[GGA-PBEsol] polar orthorhombic ZrO₂ containing Ge on 12.5% of the cation sites in a planar arrangement, adjacent cation planes normal to the a axis being filled in turn, Zr₂₈Ge₄O₆₄ simulation cell under stress-free conditions, homogeneous 180° switching through the Pbcm structure with oxygen crossing the metal-atom planes (remark: the same calculation in r2SCAN+rVV10 missed its lab check; real films switch at far lower fields): intrinsic coercive field from the path's steepest slope (forward) = 14.2 MV/cm, intrinsic coercive field from the path's steepest slope (backward) = 14.5 MV/cm
[r²SCAN] oxygen-deficient ferroelectric o-phase HfO₂ (Pca2_1), uncompensated, O-site vacancy fraction 1.56%, (001) film at +2% biaxial strain, Hf32O63 cell, uniform polarization reversal with the polar and spacer layers swapping roles (remark: the same calculation in r2SCAN+rVV10 missed its lab check; real films switch at far lower fields): intrinsic coercive field from the path's steepest slope (forward) = 35.7 MV/cm, intrinsic coercive field from the path's steepest slope (backward) = 28.7 MV/cm
[GGA-PBEsol] polar Pca2₁ phase of Hf₀.₅Zr₀.₅O₂ with 6.25 cat.% Ga and compensating vacancies on 1.56% of O sites, zero stress, single Hf₁₅Zr₁₅Ga₂O₆₃ SQS, homogeneous polarization switching via the tetragonal phase (remark: the same calculation in r2SCAN+rVV10 missed its lab check; the tetragonal structure is distorted; real films switch at far lower fields): intrinsic coercive field from the path's steepest slope (forward) = 8.4 MV/cm, intrinsic coercive field from the path's steepest slope (backward) = 5.1 MV/cm
[r²SCAN] polar orthorhombic (Pca21) HfO2 with Ti on 6.25% of the cation sites, (111) film at 0% biaxial strain, one quasi-random Hf30Ti2O64 cell, uniform polarization reversal through the tetragonal structure (remark: the same calculation in r2SCAN+rVV10 missed its lab check; the tetragonal structure is distorted; real films switch at far lower fields): intrinsic coercive field from the path's steepest slope (forward) = 16.5 MV/cm, intrinsic coercive field from the path's steepest slope (backward) = 16.8 MV/cm
[DFT-LDA] La/Mo co-substituted Pca2₁ HfO₂ (La on 12.5% of cation sites, Mo on 6.25% of cation sites), zero stress, single Hf₂₆La₄Mo₂O₆₄ SQS, homogeneous polarization switching via Pbcm, O ions crossing the cation planes (remark: the same calculation in r2SCAN+rVV10 missed its lab check; real films switch at far lower fields): intrinsic coercive field from the path's steepest slope (forward) = 18.1 MV/cm, intrinsic coercive field from the path's steepest slope (backward) = 21.0 MV/cm
[GGA-PBEsol] polar Pca2₁ phase of HfO₂ with 3.12 cat.% Sr and compensating vacancies on 1.56% of O sites, (111) epitaxial film, biaxial strain of +2%, alloy modelled by one Hf₃₁SrO₆₃ SQS, spatially uniform switching via a tetragonal structure (remark: the same calculation in r2SCAN+rVV10 missed its lab check; the tetragonal structure is no minimum here, so the path may pass by others; real films switch at far lower fields): intrinsic coercive field from the path's steepest slope (forward) = 12.3 MV/cm, intrinsic coercive field from the path's steepest slope (backward) = 8.1 MV/cm
[r2SCAN+rVV10] Pca2₁ ZrO₂ with 6.25% Ti on the cation sites, (111) epitaxial film, biaxial strain of +1%, alloy modelled by one Zr₃₀Ti₂O₆₄ SQS, spatially uniform switching via a tetragonal structure (remark: this method missed its lab check; real films switch at far lower fields): intrinsic coercive field from the path's steepest slope (forward) = 7.5 MV/cm, intrinsic coercive field from the path's steepest slope (backward) = 10.2 MV/cm
[GGA-PBEsol] Pca2₁ HfO₂ with 6.25% Ce on the cation sites, Hf₃₀Ce₂O₆₄ SQS (one configuration), (111) film strained biaxially by -1%, collective polarization reversal with role reversal of polar and spacer layers (remark: the same calculation in r2SCAN+rVV10 missed its lab check; another path to the same state is lower; real films switch at far lower fields): intrinsic coercive field from the path's steepest slope (forward) = 13.5 MV/cm, intrinsic coercive field from the path's steepest slope (backward) = 13.5 MV/cm
[r²SCAN] polar Pca2₁ phase of ZrO₂ with 3.12 cat.% Mg and compensating vacancies on 1.56% of O sites, Zr₃₁MgO₆₃ SQS (one configuration), (111) film strained biaxially by +3%, collective polarization reversal with role reversal of polar and spacer layers (remark: the same calculation in r2SCAN+rVV10 missed its lab check; the polar phase is strongly distorted; real films switch at far lower fields): intrinsic coercive field from the path's steepest slope (forward) = 10.5 MV/cm, intrinsic coercive field from the path's steepest slope (backward) = 5.0 MV/cm
[DFT-LDA] orthorhombic Pca2_1 Hf₀.₅Zr₀.₅O₂ with Al and Ge on 6.25% and 3.12% of the cation sites and compensating V_O on 1.56% of the O sites, zero stress, single Zr₁₅Hf₁₄Al₂GeO₆₃ SQS, homogeneous polarization switching via the tetragonal phase (remark: the same calculation in r2SCAN+rVV10 missed its lab check; the tetragonal structure is distorted; real films switch at far lower fields): intrinsic coercive field from the path's steepest slope (forward) = 12.4 MV/cm, intrinsic coercive field from the path's steepest slope (backward) = 6.0 MV/cm
[r2SCAN+rVV10] polar Pca2₁ phase of HfO₂ with 18.8 cat.% In and compensating vacancies on 4.69% of O sites, stress-free, one SQS (Hf₂₆In₆O₆₁), homogeneous switching, polar layers become spacers and spacers become polar (remark: this method missed its lab check; real films switch at far lower fields): intrinsic coercive field from the path's steepest slope (forward) = 7.2 MV/cm, intrinsic coercive field from the path's steepest slope (backward) = 4.1 MV/cm
[DFT-LDA] polar Pca2₁ phase of Hf₀.₅Zr₀.₅O₂ with 6.25 cat.% Ga and compensating vacancies on 1.56% of O sites, Hf₁₅Zr₁₅Ga₂O₆₃ SQS (one configuration), (111) film strained biaxially by 0%, collective polarization reversal with role reversal of polar and spacer layers (remark: the same calculation in r2SCAN+rVV10 missed its lab check; real films switch at far lower fields): intrinsic coercive field from the path's steepest slope (forward) = 7.4 MV/cm, intrinsic coercive field from the path's steepest slope (backward) = 6.5 MV/cm
[GGA-PBEsol] Y/Ta co-substituted Pca2₁ Hf₀.₅Zr₀.₅O₂ (Y on 3.12% of cation sites, Ta on 3.12% of cation sites), stress-free, one SQS (Hf₁₅Zr₁₅YTaO₆₄), homogeneous switching, polar layers become spacers and spacers become polar (remark: the same calculation in r2SCAN+rVV10 missed its lab check; another path to the same state is lower; real films switch at far lower fields): intrinsic coercive field from the path's steepest slope (forward) = 15.2 MV/cm, intrinsic coercive field from the path's steepest slope (backward) = 15.5 MV/cm
[DFT-LDA] wurtzite GaN doped with 8.33% La on the cation sites, (0001) epitaxial film, biaxial strain of 0%, alloy modelled by one Ga₄₄La₄N₄₈ SQS, spatially uniform P reversal passing through hexagonal BN-like layers (remark: the same calculation in r2SCAN+rVV10 missed its lab check; real films switch at far lower fields): intrinsic coercive field from the path's steepest slope (forward) = 43.0 MV/cm, intrinsic coercive field from the path's steepest slope (backward) = 41.3 MV/cm
[r²SCAN] wurtzite Al0.83Sc0.17N with La on 16.7% of the cation sites, stress-free, one quasi-random Al32Sc8La8N48 cell, uniform polarization reversal through the layered hexagonal structure (remark: the same calculation in r2SCAN+rVV10 missed its lab check; real films switch at far lower fields): intrinsic coercive field from the path's steepest slope (forward) = 23.8 MV/cm, intrinsic coercive field from the path's steepest slope (backward) = 34.7 MV/cm
[r²SCAN] orthorhombic Pca2_1 ZrO₂ with La and Y on 3.12% and 3.12% of the cation sites and compensating V_O on 1.56% of the O sites, zero stress, single Zr₃₀LaYO₆₃ SQS, homogeneous polarization switching via the tetragonal phase (remark: the same calculation in r2SCAN+rVV10 missed its lab check; real films switch at far lower fields): intrinsic coercive field from the path's steepest slope (forward) = 7.9 MV/cm, intrinsic coercive field from the path's steepest slope (backward) = 4.1 MV/cm